Computed values

crystal	space group	system	theory	result
AlPt₂Si₂	C2/m, No. 12	-	r2SCAN	density of states within about 0.2 eV of the Fermi level 0.246 states/eV per atom; Drude plasma energy (mean over directions) 4.983 eV; resistivity times mean free path, ρλ (mean over directions) 16.21 10⁻¹⁶ Ω m²
Pt4Ta3Nb	I4/mmm	on the lattice of Pt4NbV3	HSE06	density of states within about 0.2 eV of the Fermi level 0.329 states/eV per atom
YVN₂	R3̄m, No. 166	cell parameters taken from YTaN₂	BLYP	density of states within about 0.2 eV of the Fermi level 0.668 states/eV per atom; mean Fermi velocity 2.270 10⁵ m/s
YAg2Zn2	I4/mmm	+1.2% biaxial strain in the (110) plane	LDA	density of states within about 0.2 eV of the Fermi level 0.552 states/eV per atom
ordered Ta₀.₅Nb₀.₅SiC₂	P3m1, No. 156	(101̄0) biaxial strain, ε = -1.5%	PBEsol	density of states within about 0.2 eV of the Fermi level 0.350 states/eV per atom; energy relative to the unstrained cell 7.425 meV/atom; mean in-plane stress, positive in tension -6.716 GPa
Au₂Zn	Cmc2₁, No. 36	-	PBEsol	density of states within about 0.2 eV of the Fermi level 0.279 states/eV per atom; Drude plasma energy (mean over directions) 7.006 eV; resistivity times mean free path, ρλ (mean over directions) 11.43 10⁻¹⁶ Ω m²
Sc₃AlSi₂	Immm, No. 71	[100], [010] shear strain component = +3.38%	optPBE-vdW	density of states within about 0.2 eV of the Fermi level 0.614 states/eV per atom; energy relative to the unstrained cell 6.550 meV/atom; shear stress 3.273 GPa
B2 RhIn	-	(110)-plane biaxial strain: +1.6%, cell clamped out of plane	WC	density of states within about 0.2 eV of the Fermi level 0.640 states/eV per atom; mean Fermi velocity 3.896 10⁵ m/s